DFT results

At the RPBE level, adsorbed F atom on the bare (10-10) surface of ruthenium (θ = 1.09 nm⁻²) shows a shortest F_ads–Ru_surf bond distance of 2.16 angstrom.